Calculated properties

crystal & symmetry & case & functional & remark & result \\
\hline
gas-phase ion-pair formation e⁻ + FeCp(NH2) → Fe(NH2)⁺ + Cp⁻ + e⁻ & - & - & B2GP-PLYP-D3(BJ)//ωB97X-D3(BJ) & not checked against measurements & thermochemical threshold energy at 0 K 9.01 eV \\
near-interface O dangling-bond defect (O bonded to two Hf) with additional H in a-HfO$_{2}$/monolayer WSe$_{2}$ & - & 1.4 Å into the amorphous HfO2 from interface 2 & r2SCAN+rVV10 & one site in one model; this method missed its lab check & O-H bond length (charge state 0) 0.976 Å; harmonic O-H stretch wavenumber (charge state 0) 3558 cm-1; anharmonic O-H stretch wavenumber (charge state 0) 3339 cm-1; harmonic O-D stretch wavenumber (charge state 0) 2590 cm-1; anharmonic O-D stretch wavenumber (charge state 0) 2474 cm-1 \\
gas-phase dissociative ionization e⁻ + HfCpH2 → HfH2⁺ + Cp + 2 e⁻ & - & - & r2SCAN-D4//ωB97X-D3(BJ) & not checked against measurements & thermochemical threshold energy at 0 K 11.79 eV \\
Ag & Fm$\bar{3}$m & 1/2[1$\bar{1}$0](111) slip & RPBE on r2SCAN geometries & not checked against measurements & unstable stacking fault energy (also relaxed sideways) 83.8 mJ/m² \\
CH$_{2}$C(O)O* dissociation to CH$_{2}$CO* + O* at the (111) surface of platinum & - & - & RPBE//rev-vdW-DF2 & - & activation barrier from the adsorbed reactant 0.96 eV \\
wurtzite ZnO & - & N interstitial defect, charge +2, spin 1/2, about Cs symmetry, nucleus: O with 4 Zn at 1.93 to 1.98 Å, 4.17 Å from the atom with the most spin, mean of 2 alike & r2SCAN on HSE06 geometries & this charge is never the stable one & net spin on the atom (in its Voronoi cell) 0.004 electrons \\
beta-Si$_{3}$N$_{4}$ & P6$_{3}$/m & Pt-on-Si substitution, charge +1, spin 1/2, about Cs symmetry, nucleus: N with 2 Si at 1.76 Å and 1 Pt at 2.00 Å, 2.0 Å from the atom with the most spin & r2SCAN on HSE06 geometries & in a test radical the isotropic part was over 25% off the all-electron value & isotropic ¹⁴N hyperfine coupling a 5.29 MHz; axial ¹⁴N hyperfine coupling b (A∥ = a + 2b) 5.81 MHz \\
gas-phase dissociative ionization e⁻ + Ti(NH2)2(NMe2) → Ti(NH2)2⁺ + NMe2 + 2 e⁻ & - & - & r2SCAN-D4//ωB97X-D3(BJ) & not checked against measurements & thermochemical threshold energy at 0 K 9.87 eV \\